First-principles data

Al₄Ni₃ (C2/m), (001) surface plane, 4.6 Å slab
functional: DFT (PBE)
work function: 4.39 eV